Computed values

Within HSE, CdGeO3 ilmenite (space group R-3) is found to have a high-frequency dielectric constant ε$_∞$ of 3.96, a refr. index of 1.99, an optical anisotropy Δn of 0.000, a sub-bandgap reflectance of 0.109 and an α$_{el}$ of 6.71 Å³ per formula unit.